Simulation summary

r2SCAN + T-matrix and Boltzmann transport run on α-gallium oxide (space group No. 167), point defect Ni_i, defect conc. 1E20/cm3, q = +2, 2 unpaired e⁻, directional avg., excl. free-carrier scattering (remark: this method missed its lab check on dopants that give free carriers; the defect's scattering is probably a little low; leaves out scattering by the defect's spin or reorientation) finished: lattice thermal conductivity κL at 300 K with the defect modeled as a massless force-constant perturbation = 13.5 W/m·K
PBEsol (partly with r2SCAN force constants) + T-matrix and Boltzmann transport run on 4H-silicon carbide (space group No. 186), point defect H_C, polytype 4H, site C(k), defect charge -1, H off-site after relaxation, free-carrier scattering excluded, 1E20 defects/cm3 (remark: the same calculation in r2SCAN missed its lab check on dopants that give free carriers; the defect's scattering is probably a little low; from a small supercell, whose images affect the defect strongly; rough, as a distortion around the defect is nearly unstable) finished: phonon thermal conductivity normal to the c-axis at 300 K = 101 W/m·K, κph(300 K) along c = 100 W/m·K